Calculated properties

oxygen interstitial in the subsurface region of Ru(10-11), 10 O adatoms per cell (15.1 nm⁻²), the most weakly bound one moved to its preferred site between 2.15 and 4.3 Å deep while the rest remain adsorbed; BEEF-vdW on rescaled rev-vdW-DF2 geometries (remark: the same calculation in rev-vdW-DF2 missed its lab check on pure metals); energy relative to O on the surface: 2.22 eV